{"compound": "Y2PdCu4Ga3", "space_group": "P-4m2", "method": "r2SCAN", "ε2^inter(3 eV)": 7.0, "ε2^inter(5 eV)": 7.6}